crystal, case, functional, remark, result
oxygen vacancy (V_O) in the vicinity of the GeO₂/Ge(111) interface, "1.4 Å into a-GeO₂ from interface 1, 2 Ge neighbors, E_F = E_VBM(Ge), O₂ molecule reference", HISS, one site in one model; not converged with the cell's size; not checked against measurements, ΔH_f (q = +1) 4.76 eV
substitutional chlorine impurity (Cl_O) in an amorphous oxide of Ga and Zn in the atomic ratio 2:1, "O site, originally CN = 3 with r(O–Ga) = 1.83, 1.84 Å and r(O–Zn) = 2.02 Å, E_C − E_F = 0, w.r.t. ½Cl₂ and ½O₂", DD-PBE0, a learned potential made the glass; not checked against measurements; one site in one model; includes a lasting rearrangement of the glass, charged-state formation energy (q = +1) 2.73 eV; charged-state formation energy (q = -1) 1.92 eV
oxygen vacancy near the a-La₂O₃/a-HfO₂ interface, "d = 1.5 Å from interface 2 into a-La₂O₃, first shell 1 Hf / 2 La, E_F = E_V (a-La₂O₃), μ ref. O₂ molecule", HSE06, one site in one model; not checked against measurements, ΔH_f (q = +1) 2.66 eV; ΔH_f (q = 0) 6.65 eV
Hf replacing Si near the interface of (100)-oriented orthorhombic Hf₀.₅Zr₀.₅O₂ on amorphous SiO₂, "6.0 Å into the amorphous SiO2 from interface 2, at a site bonded to 4 O, Fermi level at the VBM of orthorhombic Hf0.5Zr0.5O2, against hcp Hf and Si", HISS, one site in one model; a hybrid's energy for a metal is a doubtful reference; not checked against measurements, ΔH_f (q = 0) -0.17 eV
oxygen vacancy (V_O) in the vicinity of the HfSiO₄/Si(001) interface, "0.7 Å into the amorphous HfSiO4 from interface 2, the lower (001) face of Si against HfSiO4, at a site bonded to 2 Hf + 1 Si, Fermi level at the VBM of Si, against O2 molecules", HSE06, one site in one model; not checked against measurements, ΔH_f (q = +1) 5.29 eV; ΔH_f (q = 0) 5.17 eV
O interstitial near the amorphous HfO₂/amorphous InGa₃Zn₂O₈ interface, "depth 0.7 Å from interface 1 into amorphous HfO₂, bonded to 1 O (charge +2), to 2 Hf + 2 Zn (charge -2), E_F at VBM(a-InGa₃Zn₂O₈), relative to gas-phase O₂ molecules", HISS, one site in one model; not converged with the cell's size; not checked against measurements, ΔH_f (q = +2) -3.10 eV
N_O defect near the Al₂O₃-on-Al₀.₂₅Ga₀.₇₅N(0001) interface, "2.9 Å into the amorphous Al2O3 from interface 2, the N face, (000-1), of Al0.25Ga0.75N against Al2O3, at a site bonded to 3 Al, Fermi level at the VBM of Al0.25Ga0.75N, against N2 molecules and O2 molecules", r2SCAN, one site in one model; includes a wider rearrangement of the stack; not converged with the cell's size; not checked against measurements, ΔH_f (q = +3) 5.07 eV
near-interface V_Mo in a-SiO₂/1L MoS₂, "3.1 Å into the monolayer MoS2 from interface 2, at a site bonded to 6 S, Fermi level at the VBM of monolayer MoS2, against bcc Mo", HSE06+D3(BJ), one site in one model; includes a wider rearrangement of the stack; not converged with the cell's size; a hybrid's energy for a metal is a doubtful reference; not checked against measurements, ΔH_f (q = +1) 7.56 eV
CHCCCHCO adsorbed on Ir(100), -, RPBE//rev-vdW-DF2, the same calculation in rev-vdW-DF2 missed its lab check, E_f [CH₄(g)/H₂O(g)/H₂(g) reference] 7.31 eV
O interstitial in amorphous In-Ga-Zn-O (In:Ga:Zn = 3:2:1), "at a site where it rests at charge 0 as a peroxide ion, with O bonded to In at 2.28 Å, In at 2.43 Å, In at 2.49 Å, and O bonded to In at 2.14 Å, In at 2.20 Å, In at 2.43 Å, Fermi level at the conduction band minimum, against ½O2", DD-PBE0, "a learned potential made the glass; not checked against measurements, and a related check on crystals missed; one site in one model", charged-state formation energy (q = 0) 1.23 eV; charged-state formation energy (q = -2) -2.21 eV
CH₂CHCHC/Co(0001), -, optB88-vdW//rev-vdW-DF2, the same calculation in rev-vdW-DF2 missed its lab check, energy of formation from CH₄(g) and H₂(g) 3.87 eV
Ru(CO) adsorbed on Ru/Si-terminated CsCl-type RuSi(110) precovered with 8.2 SiCl per nm², slab area 0.97 × 10⁻¹⁴ cm² per cell, rev-vdW-DF2, "this method missed its lab check on clean surfaces; the layer rearranges into a higher form than its reference, and a lower one may exist; the layer has a lower arrangement that the search missed; the search may have missed a lower arrangement of the layer; the layer is metastable", "ΔE_f [Ru(s), CH₄(g), H₂O(g), H₂(g) reference] -0.79 eV; change in adsorption energy relative to the clean surface (positive = weaker binding) -3.38 eV"
vacant N site near the boundary between Si₃N₄ and GaN(11̄00), "depth 2.5 Å in a-Si₃N₄ from interface 2, 3-fold Si-coordinated site, E_F = E_V(GaN), N₂ molecule as reference", HISS, one site in one model; not checked against measurements, ΔH_f (q = +2) -1.68 eV; ΔH_f (q = +1) -0.62 eV; ΔH_f (q = 0) 2.88 eV; ΔH_f (q = -1) 7.07 eV
nitrogen interstitial close to the SiO₂/Si₃N₄ interface, "5.9 Å into a-Si₃N₄ from interface 1, 3 Si neighbours at q = +1, 3 Si neighbours at q = -1, E_F = E_VBM(a-Si₃N₄), vs. N₂ molecules", r2SCAN, one site in one model; not checked against measurements, ΔH_f (q = 0) 1.59 eV; ΔH_f (q = -1) 2.55 eV
a Ga vacancy near the interface of pseudomorphic Al0.25Ga0.75N on GaN(0001), "4.2 Å into the Al0.25Ga0.75N from interface 1, the Ga face, (0001), of GaN against Al0.25Ga0.75N, at a site bonded to 4 N, Fermi level at the VBM of GaN, against α-Ga", HSE06, one site in one model; the defect moves or rebonds away from this site; not converged with the cell's size; a hybrid's energy for a metal is a doubtful reference; not checked against measurements, ΔH_f (q = +4) 5.35 eV; ΔH_f (q = +3) 5.42 eV
H_i near the a-Al₂O₃/1L-WSe₂ interface, "4.8 Å into the amorphous Al2O3 from interface 1, bonded to 1 O at charge +1, bonded to 2 Al at charge -1, Fermi level at the VBM of monolayer WSe2, against H2 molecules", r²SCAN+rVV10, one site in one model; includes a wider rearrangement of the stack; its depth differs with its charge; not checked against measurements, ΔH_f (q = -1) 2.11 eV
HCO adsorbed on Rh(111) precovered with 1.9 (EtCp) per nm², 1.57 nm² cell, r²SCAN+rVV10//rev-vdW-DF2, the same calculation in rev-vdW-DF2 missed its lab check on clean surfaces; the slab's lower magnetic state isn't used, E_f [CH₄(g)/H₂O(g)/H₂(g) reference] 1.21 eV
interstitial H close to the interface of HfO₂ on the In-terminated (001) surface of InAs, "2.1 Å into the InAs from interface 1, the upper cation-terminated (001) face of InAs against HfO2, bonded to 1 As at charge +1, bonded to 1 In at charge -1, Fermi level at the VBM of InAs, against H2 molecules", HSE06, one site in one model; not checked against measurements, ΔH_f (q = +1) -0.06 eV; ΔH_f (q = 0) 1.12 eV; ΔH_f (q = -1) 2.00 eV
Zr(CH3CH(CH2)CH3)Cp2Cl adsorbed on Al-terminated D023-ZrAl3(110), -, RPBE//rev-vdW-DF2, the same calculation in rev-vdW-DF2 missed its lab check, "ΔE_f [Zr(s), CH₄(g), HCl(g), H₂(g) reference] 13.18 eV"
N interstitial near the Si(001) interface with Si₄O₅N₂, "1.5 Å within the Si at interface 2, 3 Si bonding partners in the +1 state and 2 Si in the -1 state, E_F = VBM(Si), N₂ molecule as reference", HISS, one site in one model; includes a wider rearrangement of the stack; its rebonding leaves an atom further out short of a bond; not checked against measurements, ΔH_f (q = 0) -0.09 eV
O interstitial in amorphous In-Ga-Zn-O (In:Ga:Zn = 2:3:1), "site stable as a peroxide at charge 0, O coordinated by Ga (1.90 Å) and In (2.16 Å), its partner O by Ga (1.94 Å) and Zn (2.18 Å), with E_F at the CBM and the chemical potential taken from ½O₂", DD-PBE0, "a learned potential made the glass; not checked against measurements, and a related check on crystals missed; one site in one model; includes a lasting rearrangement of the glass", charged-state formation energy (q = -2) -2.67 eV
an interstitial O2 molecule in amorphous Ga-Zn oxide (Ga:Zn = 1:2), "at a site beside a void where it rests at charge 0 as a triplet O2 molecule, with O bonded to Zn at 2.46 Å, and O bonded to Zn at 2.36 Å, Fermi level at the conduction band minimum, against O2 gas", r2SCAN, "a learned potential made the glass; not checked against measurements, and a related check on crystals missed; without dispersion; one site in one model", charged-state formation energy (q = 0) 0.31 eV; charged-state formation energy (q = -1) -0.55 eV; charged-state formation energy (q = -2) -0.93 eV
SiH₂CH₃ adsorbed on Si-terminated Mo₃Si(110) precovered with 5.9 I per nm², slab area 1.35 × 10⁻¹⁴ cm² per cell, r²SCAN+rVV10//rev-vdW-DF2, the same calculation in rev-vdW-DF2 missed its lab check on clean surfaces, E_f [CH₄(g)/SiH₄(g)/H₂(g) reference] 0.26 eV; change in adsorption energy relative to the clean surface (positive = weaker binding) 1.46 eV
Hf_Ga point defect close to the interface of amorphous Al₂O₃ on amorphous InGa₃Zn₂O₈, "0.2 Å into the amorphous InGa3Zn2O8 from interface 1, at a site bonded to 4 O, Fermi level at the VBM of amorphous InGa3Zn2O8, against hcp Hf and α-Ga", HSE06, one site in one model; a hybrid's energy for a metal is a doubtful reference; not checked against measurements, ΔH_f (q = +1) -7.03 eV
interstitial O near the interface of amorphous SiO₂ on amorphous InGaZnO₄ (model 2), "6.3 Å into the amorphous InGaZnO4 from interface 2, bonded to 1 Ga + 1 In + 1 Zn at charge +2, bonded to 1 Ga + 1 In + 1 Zn at charge -2, Fermi level at the VBM of amorphous InGaZnO4, against O2 molecules", HISS, one site in one model; the defect moves or rebonds away from this site; not checked against measurements, ΔH_f (q = 0) 1.03 eV
atomic H adsorbed on Al/Rh-terminated RhAl(110) precovered with 7.9 CH3 per nm², 1.01 nm² cell, rev-vdW-DF2, this method missed its lab check on clean surfaces, E_f [reference species: H₂(g)] -0.18 eV; change in adsorption energy relative to the clean surface (positive = weaker binding) 0.31 eV
CH₂CCHC(CH₂)O surface species on a NiAl(100) slab with aluminum termination, -, RPBE//rev-vdW-DF2, the same calculation in rev-vdW-DF2 missed its lab check, E_f [CH₄(g)/H₂O(g)/H₂(g) reference] 4.94 eV
self-trapped holes (a peroxide at charge +2) in amorphous In-Zn oxide (In:Zn = 5:1), "on atoms within a few Å of an O site at the top of the valence band, originally bonded to Zn at 1.94 Å, In at 2.08 Å, In at 2.11 Å, Zn at 2.18 Å, Fermi level at the conduction band minimum, against the perfect film", r2SCAN, "a learned potential made the glass; not checked against measurements, and a related check on crystals missed; one site in one model", charged-state formation energy (q = +2) 0.68 eV
In_Hf point defect close to the interface of amorphous HfO₂ on amorphous In₂O₃, "a-HfO₂, 0.4 Å from interface 1, 6-fold O-coordinated site, E_F = VBM of a-In₂O₃, μ referenced to tetragonal In and hcp Hf", HISS, one site in one model; a hybrid's energy for a metal is a doubtful reference; not checked against measurements, ΔH_f (q = +1) 5.11 eV; ΔH_f (q = 0) 7.62 eV
interstitial hydrogen near the interface between amorphous Al₂O₃ and bixbyite In₂O₃(001), "2.1 Å into the bixbyite In2O3 from interface 1, bonded to 1 O at charge +1, bonded to 1 In at charge -1, Fermi level at the VBM of bixbyite In2O3, against H2 molecules", r2SCAN, one site in one model; not converged with the cell's size; not checked against measurements, ΔH_f (q = -1) 3.89 eV
H_i near the a-HfO₂/1L-WSe₂ interface, "0.3 Å into the monolayer WSe2 from interface 2, bonded to 1 O at charge +1, bonded to 1 Se at charge -1, Fermi level at the VBM of monolayer WSe2, against H2 molecules", HISS, one site in one model; not checked against measurements, ΔH_f (q = -1) 3.29 eV
cyclo[CCH2CHCHCHCHCH2CH] adsorbed on Al/Cu-terminated θ-CuAl2(101), -, RPBE//rev-vdW-DF2, the same calculation in rev-vdW-DF2 missed its lab check; the surface itself rearranges, energy of formation from CH₄(g) and H₂(g) 11.09 eV